Simulation summary

LDA run on Hf2Ru2AsP [P-6, hexagonal], substitutional Pb impurity at the As site (next to 6 Hf and 3 Ru), 1 out of 6 finished: lattice parameter a = 6.433 angstrom, length of lattice vector c = 7.661 angstrom, average distance from the dopant site to its 9 nearest neighbors = 2.783 angstrom, per-atom volume change ΔV/V_0 = 1.751 %